| Formula | Symmetry | System | Functional | Remark | E_vac − E_F [eV] | experimental value |
|---|---|---|---|---|---|---|
| (100)-oriented FeRh3Sc4 surface | I4/mmm, #139 | 6.7 Å thick film | HSE06 | - | 4.2 | - |
| (010)-oriented CMo2 surface | Pnnm, #58 | 13.0 Å thick film | optB88-vdW | - | 3.3 | CMo2 (phase not stated): work function 4.74 eV |
| (010)-oriented Mg2ScSn3 surface | Cmmm, #65 | 14.3 Å thick film | r²SCAN | - | 3.8 | - |
| VCrMnGe | F-43m | (110) surface, 8.1 Å film | r2SCAN+rVV10 | doubtful | 4.7 | - |
| (001)-oriented rock-salt SbY surface | - | 12.2 Å thick film | r2SCAN+rVV10 | - | 4.1 | - |
| (100)-oriented La5SSe4 surface | I4/mmm, #139 | 8.5 Å thick film | r²SCAN | - | 2.3 | - |
| (100)-oriented NiP3W2 surface | C2/m, #12 | 6.1 Å thick film | r2SCAN+SOC | - | 4.6 | - |
| (110)-oriented FeNiZn2 surface | P4/mmm, #123 | 7.4 Å thick film | HSE06 | doubtful | 4.3 | - |
| TiTa8 | I4/mmm | (100) surface, 9.8 Å film | r²SCAN | - | 3.8 | - |
| Ti4NiZn | P4/mmm | (101) surface, 11.4 Å film | HISS | - | 3.1 | - |
| Zr2ZnAl | I4/mmm | (100) surface, 4.3 Å film | LDA | - | 3.3 | - |
| (001)-oriented Cu2Te3Zr surface | C2/m, #12 | 21.4 Å thick film | r2SCAN+D3(BJ) | - | 4.2 | - |
| (11-20)-oriented BMg surface | R-3m, #166 | 7.8 Å thick film | WC | - | 4.0 | - |
| (10-10)-oriented Nb3Pt2Ti4 surface | P-3m1, #164 | 7.7 Å thick film | AM05 | - | 3.4 | - |
| (010)-oriented GePdY2 surface | Amm2, #38 | 5.8 Å thick film | GGA-PBEsol | - | 3.6 | - |
| (001)-oriented Cu2InSn surface | Pmmn, #59 | 14.2 Å thick film | SOGGA | - | 3.9 | - |
| (10-10)-oriented As2GaIn2Sb surface | P-3m1, #164 | 13.6 Å thick film | LDA | - | 4.7 | - |
| (11-20)-oriented CuRuZn2 surface | R-3m, #166 | 13.4 Å thick film | HSEsol | - | 4.1 | - |
| (110)-oriented N5Ti2V2Zr surface | I4/mmm, #139 | 8.5 Å thick film | GGA-PBEsol | - | 2.9 | - |
| Se2Te | - | Cl on the Se site (Cl_Se) in a sheet, 1 in every 24 substituted | r2SCAN+rVV10 | doubtful | 4.7 | - |
| (010)-oriented MoTaW2 surface | Immm, #71 | 8.9 Å thick film | HSE06 | - | 4.7 | - |
| TaTe2Br2 | C2/m | (010) surface, 12.5 Å film | HISS | - | 6.1 | - |
| (11-20)-oriented Ga2Ru3V3 surface | R3m, #160 | 10.5 Å thick film | HSE06 | - | 4.6 | - |
| CoFe3Ta2 | - | (10-10)-cut slab, ~12 Å thick, indexed on the ordered crystal's axes, outermost Fe replaced by Mn | GGA-PBEsol | - | 4.4 | - |